{"compound": "amorphous indium gallium zinc oxide with an atomic ratio of In:Ga:Zn = 2:3:1", "system": "O atom (bonded to 1 In and 2 Ga at 1.91 to 2.11 Å), quenched structure 8, no defects", "method": "r2SCAN with semicore states", "remark": "such values missed their lab check; a learned potential made the glass", "¹⁷O NMR quadrupolar coupling parameter C_Q [MHz]": 4.89}
{"compound": "amorphous In-Zn-O with In:Zn = 2:1", "system": "O atom (bonded to 3 In and 1 Zn; 3.15 Å from the defect) at interstitial H (charge +1; as a hydroxyl; nearest metals Zn at 2.4 Å, In at 2.6 Å, In at 2.8 Å, In at 2.8 Å and In at 3.4 Å)", "method": "HSE06 on r2SCAN geometries", "remark": "such values missed their lab check; a learned potential made the glass; includes a lasting rearrangement of the glass", "¹⁷O NMR quadrupolar coupling parameter C_Q [MHz]": -3.37}
{"compound": "amorphous InGaZnO4", "system": "O atom (bonded to 1 In and 2 Ga; 2.67 Å from the defect) at an O vacancy (charge +2; the missing O was bonded to 2 In and 2 Ga; nearest metals In at 2.2 Å, Ga at 2.3 Å, Ga at 2.4 Å, In at 2.7 Å and Ga at 3.3 Å)", "method": "LAK on r2SCAN geometries", "remark": "such values missed their lab check; a learned potential made the glass", "¹⁷O NMR quadrupolar coupling parameter C_Q [MHz]": -4.58}
{"compound": "am-Ga2O3", "system": "O atom (of a hydroxyl; neighbours Ga at 1.86 Å (which has 4 O), Ga at 1.91 Å (5 O); H at 0.991 Å; 0.99 Å from the defect) at interstitial H (charge -1; as a hydroxyl; nearest metals Ga at 2.5 Å, Ga at 2.5 Å, Ga at 2.7 Å, Ga at 3.2 Å and Ga at 3.2 Å)", "method": "HSE06 on r2SCAN geometries", "remark": "such values missed their lab check; a learned potential made the glass; metals trap two of the electrons", "¹⁷O NMR quadrupolar coupling parameter C_Q [MHz]": 7.19, "EFG tensor asymmetry": 0.79}
{"compound": "amorphous Ga-Zn-O with Ga:Zn = 1:2", "system": "O atom (bonded to 4 Zn; 2.82 Å from the defect) at an O vacancy holding two H (charge +2; as one H on metal and a hydroxyl; the missing O was bonded to 1 Ga and 3 Zn; nearest metals Ga at 1.7 Å, Zn at 2.1 Å, Zn at 2.3 Å, Zn at 2.9 Å and Ga at 3.4 Å)", "method": "r²SCAN", "remark": "such values missed their lab check; a learned potential made the glass; the sign means little, as η is near 1", "¹⁷O NMR quadrupolar coupling parameter C_Q [MHz]": 1.22, "EFG tensor asymmetry": 1}
{"compound": "amorphous In-Ga-O with In:Ga = 1:5", "system": "O atom (bonded to 3 In and 1 Ga; 2.79 Å from the defect) at an O vacancy holding two H (charge 0; as two H on metals; the missing O was bonded to 1 In and 2 Ga; nearest metals Ga at 2.0 Å, In at 2.0 Å, Ga at 2.4 Å, Ga at 3.0 Å and Ga at 3.2 Å)", "method": "HSE06 on r2SCAN geometries", "remark": "such values missed their lab check; a learned potential made the glass", "¹⁷O NMR quadrupolar coupling parameter C_Q [MHz]": 3.40}
{"compound": "amorphous indium gallium zinc oxide with an atomic ratio of In:Ga:Zn = 1:1:4", "system": "O atom (bonded to 1 In and 3 Zn; 3.42 Å from the defect) at interstitial H (charge -1; as a hydroxyl; nearest metals Zn at 2.5 Å, Zn at 2.5 Å, Zn at 2.5 Å, Zn at 2.8 Å and Ga at 3.2 Å)", "method": "HSE06 on r2SCAN geometries", "remark": "such values missed their lab check; a learned potential made the glass; it may ionize in a larger cell; metals trap two of the electrons, and in HSE06 such forms are almost never as stable as charge +1", "¹⁷O NMR quadrupolar coupling parameter C_Q [MHz]": -2.02}
{"compound": "amorphous In-Zn-O with In:Zn = 1:3", "system": "O atom (bonded to 2 In and 2 Zn; 1.93 Å from the defect) at an O vacancy (charge +2; the missing O was bonded to 3 In and 1 Zn; nearest metals In at 2.0 Å, Zn at 2.3 Å, In at 2.4 Å, In at 2.7 Å and In at 3.5 Å)", "method": "r²SCAN", "remark": "such values missed their lab check; a learned potential made the glass; includes a lasting rearrangement of the glass", "¹⁷O NMR quadrupolar coupling parameter C_Q [MHz]": -2.15, "EFG tensor asymmetry": 0.50}
{"compound": "amorphous In-Ga-O with In:Ga = 1:2", "system": "O atom (bonded to 1 In and 2 Ga; 2.58 Å from the defect) at an O vacancy (charge +2; the missing O was bonded to 2 In and 1 Ga; nearest metals In at 2.2 Å, In at 2.3 Å, Ga at 2.8 Å, Ga at 3.3 Å and Ga at 3.5 Å)", "method": "HSE06 on r2SCAN geometries", "remark": "such values missed their lab check; a learned potential made the glass; includes a lasting rearrangement of the glass", "¹⁷O NMR quadrupolar coupling parameter C_Q [MHz]": 6.42}
{"compound": "amorphous In-Zn-O with In:Zn = 1:2", "system": "O atom (bonded to 1 In and 3 Zn; 3.66 Å from the defect) at an O vacancy (charge +2; the missing O was bonded to 2 In and 2 Zn; nearest metals Zn at 2.2 Å, In at 2.5 Å, Zn at 2.6 Å, In at 2.6 Å and Zn at 3.3 Å)", "method": "HSE06 on r2SCAN geometries", "remark": "such values missed their lab check; a learned potential made the glass", "¹⁷O NMR quadrupolar coupling parameter C_Q [MHz]": 2.09}
{"compound": "amorphous In-Ga-Zn oxide (In:Ga:Zn = 1:1:2)", "system": "O atom (bonded to 1 Ga and 2 Zn; 3.16 Å from the defect) at an O vacancy with one H 2.1 Å away (charge -1; as H on metal; the missing O was bonded to 1 Ga and 3 Zn; the metals nearest to the vacant site are Ga at 1.5 Å, Zn at 1.7 Å, Zn at 1.8 Å, Zn at 2.0 Å and Zn at 3.3 Å)", "method": "HSE06 on r2SCAN geometries", "remark": "such values missed their lab check; a learned potential made the glass; it may ionize in a larger cell; metals trap two of the electrons, and in HSE06 such forms are almost never as stable as charge +1", "¹⁷O NMR quadrupolar coupling parameter C_Q [MHz]": 5.77}
{"compound": "amorphous indium gallium zinc oxide with an atomic ratio of In:Ga:Zn = 2:1:2", "system": "O atom (bonded to 3 In and 1 Zn; 2.82 Å from the defect) at an O vacancy with one H 2.1 Å away (charge -1; as H on metal; the missing O was bonded to 3 In and 1 Zn; the metals nearest to the vacant site are Zn at 1.7 Å, In at 1.7 Å, In at 2.1 Å, In at 2.6 Å and Zn at 3.6 Å)", "method": "LAK on r2SCAN geometries", "remark": "such values missed their lab check; a learned potential made the glass; it may ionize in a larger cell; metals trap two of the electrons, and in HSE06 such forms are almost never as stable as charge +1", "¹⁷O NMR quadrupolar coupling parameter C_Q [MHz]": -2.40}
{"compound": "amorphous Ga-Zn-O with Ga:Zn = 2:1", "system": "O atom (bonded to 2 Ga and 1 Zn; 3.74 Å from the defect) at interstitial H (charge -1; as a hydroxyl; nearest metals Ga at 2.4 Å, Ga at 2.4 Å, Ga at 2.6 Å, Ga at 2.9 Å and Ga at 3.0 Å)", "method": "LAK on r2SCAN geometries", "remark": "such values missed their lab check; a learned potential made the glass; metals trap two of the electrons; includes a lasting rearrangement of the glass", "¹⁷O NMR quadrupolar coupling parameter C_Q [MHz]": 5.32}
{"compound": "amorphous indium gallium zinc oxide with an atomic ratio of In:Ga:Zn = 5:1:6", "system": "O atom (bonded to 2 In and 2 Zn at 1.94 to 2.15 Å), quenched structure 6, no defects", "method": "LAK on r2SCAN geometries", "remark": "such values missed their lab check; a learned potential made the glass", "¹⁷O NMR quadrupolar coupling parameter C_Q [MHz]": -3.08}
{"compound": "amorphous indium gallium zinc oxide with an atomic ratio of In:Ga:Zn = 1:3:2", "system": "O atom (bonded to 2 Ga and 1 Zn; 3.83 Å from the defect) at an O vacancy (charge 0; the missing O was bonded to 2 Ga and 1 Zn; nearest metals Ga at 1.5 Å, Ga at 1.6 Å, Zn at 1.9 Å, Ga at 3.5 Å and Zn at 3.5 Å)", "method": "HSE06 on r2SCAN geometries", "remark": "such values missed their lab check; a learned potential made the glass", "¹⁷O NMR quadrupolar coupling parameter C_Q [MHz]": -3.59}
{"compound": "amorphous In-Zn oxide (In:Zn = 5:1)", "system": "O atom (bonded to 3 In; 3.72 Å from the defect) at an O vacancy (charge 0; the missing O was bonded to 3 In; nearest metals In at 1.8 Å, In at 1.9 Å, In at 2.4 Å, Zn at 3.0 Å and In at 3.8 Å)", "method": "LAK on r2SCAN geometries", "remark": "such values missed their lab check; a learned potential made the glass", "¹⁷O NMR quadrupolar coupling parameter C_Q [MHz]": 4.51}
{"compound": "amorphous In-Ga oxide (In:Ga = 2:1)", "system": "O atom (bonded to 2 In and 1 Ga; 1.50 Å from the defect) at interstitial H (charge -1; as a hydroxyl; nearest metals Ga at 2.4 Å, In at 2.5 Å, In at 2.7 Å, In at 2.7 Å and In at 2.8 Å)", "method": "HSE06 on r2SCAN geometries", "remark": "such values missed their lab check; a learned potential made the glass; metals trap two of the electrons, and in HSE06 such forms are almost never as stable as charge +1", "¹⁷O NMR quadrupolar coupling parameter C_Q [MHz]": 3.69}
{"compound": "amorphous In-Ga-O with In:Ga = 1:1", "system": "O atom (bonded to 2 In and 1 Ga; 3.55 Å from the defect) at an O vacancy holding one H (charge +1; as H on metal; the missing O was bonded to 1 In and 2 Ga; nearest metals Ga at 1.9 Å, In at 2.2 Å, Ga at 2.4 Å, Ga at 2.9 Å and Ga at 3.5 Å)", "method": "LAK on r2SCAN geometries", "remark": "such values missed their lab check; a learned potential made the glass", "¹⁷O NMR quadrupolar coupling parameter C_Q [MHz]": 3.97}
{"compound": "amorphous Ga-Zn-O with Ga:Zn = 5:1", "system": "O atom (bonded to 2 Ga and 1 Zn; 2.61 Å from the defect) at an O vacancy holding one H (charge +1; as H on metal; the missing O was bonded to 2 Ga and 1 Zn; nearest metals Ga at 1.8 Å, Ga at 2.2 Å, Zn at 2.4 Å, Ga at 2.9 Å and Ga at 3.1 Å)", "method": "LAK on r2SCAN geometries", "remark": "such values missed their lab check; a learned potential made the glass", "¹⁷O NMR quadrupolar coupling parameter C_Q [MHz]": 3.17}
{"compound": "amorphous indium gallium zinc oxide with an atomic ratio of In:Ga:Zn = 1:4:1", "system": "O atom (bonded to 1 In and 3 Ga; 2.76 Å from the defect) at an O vacancy holding one H (charge +1; as H on metal; the missing O was bonded to 3 Ga and 1 Zn; nearest metals Ga at 1.8 Å, Ga at 2.0 Å, Ga at 2.4 Å, Zn at 2.6 Å and Ga at 3.6 Å)", "method": "HSE06 on r2SCAN geometries", "remark": "such values missed their lab check; a learned potential made the glass", "¹⁷O NMR quadrupolar coupling parameter C_Q [MHz]": 3.68}
{"compound": "amorphous indium gallium zinc oxide with an atomic ratio of In:Ga:Zn = 1:2:1", "system": "O atom (bonded to 2 In and 1 Ga at 1.83 to 2.12 Å), quenched structure 7, no defects", "method": "LAK on r2SCAN geometries", "remark": "such values missed their lab check; a learned potential made the glass", "¹⁷O NMR quadrupolar coupling parameter C_Q [MHz]": 4.52}
{"compound": "amorphous In-Zn oxide (In:Zn = 1:5)", "system": "O atom (bonded to 4 Zn; 2.98 Å from the defect) at an O vacancy holding one H (charge -1; as H on metal; the missing O was bonded to 2 In and 1 Zn; nearest metals In at 1.7 Å, Zn at 1.8 Å, In at 2.6 Å, Zn at 2.8 Å and In at 3.0 Å)", "method": "LAK on r2SCAN geometries", "remark": "such values missed their lab check; a learned potential made the glass; it may ionize in a larger cell; metals trap two of the electrons, and in HSE06 such forms are almost never as stable as charge +1", "¹⁷O NMR quadrupolar coupling parameter C_Q [MHz]": 2.57}
{"compound": "amorphous indium gallium zinc oxide with an atomic ratio of In:Ga:Zn = 2:1:1", "system": "O atom (bonded to 3 In and 1 Ga; 2.51 Å from the defect) at an O vacancy (charge +2; the missing O was bonded to 1 In, 2 Ga and 1 Zn; nearest metals In at 1.9 Å, Ga at 2.2 Å, Zn at 2.2 Å, Ga at 2.3 Å and Zn at 2.9 Å)", "method": "HSE06 on r2SCAN geometries", "remark": "such values missed their lab check; a learned potential made the glass", "¹⁷O NMR quadrupolar coupling parameter C_Q [MHz]": 4.74}
{"compound": "amorphous In-Ga oxide (In:Ga = 3:1)", "system": "O atom (bonded to 3 In; to 4 In without the defect; 3.32 Å from the defect) at interstitial H (charge -1; as a hydroxyl; nearest metals In at 2.5 Å, In at 2.5 Å, In at 2.8 Å, In at 3.0 Å and In at 3.3 Å)", "method": "r²SCAN", "remark": "such values missed their lab check; a learned potential made the glass; it may ionize in a larger cell; metals trap two of the electrons, and in HSE06 such forms are almost never as stable as charge +1; includes a lasting rearrangement of the glass; the sign means little, as η is near 1", "¹⁷O NMR quadrupolar coupling parameter C_Q [MHz]": -2.86, "EFG tensor asymmetry": 0.99}